DFT results

When unstrained AlAs (F-43m) is measured, the smallest direct gap is 3.13 eV (Γ point). According to GW (G0W0@PBE), wurtzite AlAs in P63mc (-2% biaxial strain in the (10-10) plane) has a theoretical smallest direct gap of 2.369 eV. At the r2SCAN0 level, ZrSnO4 in Pnc2 shows a theoretical smallest direct gap of 5.974 eV. According to PBE0, CdHgSnTe4 in I-4, tetragonal has a theoretical smallest direct gap of 1.472 eV. According to HSE06, tetragonal lead titanate in P4mm, tetragonal ((100) biaxial strain, ε = +2.4%) has a theoretical smallest direct gap of 3.713 eV.